Simulation summary

When Pr₃Au₃Sb₄ (I4̄3d) is calculated with r²SCAN+rVV10, the Sb-site Vzz is -24.5 ×10²¹ V/m², the electric field gradient asymmetry η at the antimony nucleus is 0.00, the absolute value of the nuclear quadrupole coupling constant of antimony is 321 MHz and the Sb NQR frequency ν_NQR (highest line) is 96.4 MHz.
We ran r²SCAN+U on MoSbO₅ (P2₁/c) and found that its Mo-site Vzz is -17.4 ×10²¹ V/m², its electric field gradient asymmetry η at the molybdenum nucleus is 0.80, its absolute value of the nuclear quadrupole coupling constant of molybdenum is 9.25 MHz, its Mo NQR frequency ν_NQR (highest line) is 2.53 MHz, its Sb-site Vzz is -9.48 ×10²¹ V/m² and its electric field gradient asymmetry η at the antimony nucleus is 0.28.
When Ag₆SbAsS₆ (R3) is calculated with r2SCAN, the Sb-site Vzz is -23.0 ×10²¹ V/m², the electric field gradient asymmetry η at the antimony nucleus is 0.00, the absolute value of the nuclear quadrupole coupling constant of antimony is 301 MHz, the Sb NQR frequency ν_NQR (highest line) is 90.4 MHz, the As-site Vzz is -17.2 ×10²¹ V/m² and the electric field gradient asymmetry η at the arsenic nucleus is 0.00.
We ran r2SCAN on MgAl₁₀O₁₆ (R3m) and found that its Mg-site Vzz is 0.97 ×10²¹ V/m², its electric field gradient asymmetry η at the magnesium nucleus is 0.00, its absolute value of the nuclear quadrupole coupling constant of magnesium is 4.66 MHz and its Mg NQR frequency ν_NQR (highest line) is 1.40 MHz.
We ran r²SCAN+rVV10 on SrBi₅ (Cmmm) and found that its Sr-site Vzz is 2.61 ×10²¹ V/m², its electric field gradient asymmetry η at the strontium nucleus is 0.38, its absolute value of the nuclear quadrupole coupling constant of strontium is 19.3 MHz and its Sr NQR frequency ν_NQR (highest line) is 3.17 MHz.
We ran r2SCAN on Zr₂CN (R3̄m) and found that its Zr-site Vzz is 0.37 ×10²¹ V/m², its electric field gradient asymmetry η at the zirconium nucleus is 0.00, its absolute value of the nuclear quadrupole coupling constant of zirconium is 1.57 MHz, its Zr NQR frequency ν_NQR (highest line) is 0.470 MHz, its C-site Vzz is 0.13 ×10²¹ V/m² and its electric field gradient asymmetry η at the carbon nucleus is 0.00.
When La₅NiPb₃ (P6₃/mcm) is calculated with r2SCAN, the Pb-site Vzz is 29.2 ×10²¹ V/m² and the electric field gradient asymmetry η at the lead nucleus is 0.34.
When PdCuAs₆ (C2/m) is calculated with r2SCAN, the Cu-site Vzz is 0.87 ×10²¹ V/m², the electric field gradient asymmetry η at the copper nucleus is 0.55, the absolute value of the nuclear quadrupole coupling constant of copper is 4.61 MHz and the Cu NQR frequency ν_NQR (highest line) is 2.42 MHz.